compound & symmetry & method & formation energy from the elements [eV/atom] \\
\hline
RhPt6Ag & P4/mmm & r2SCAN & -0.01 \\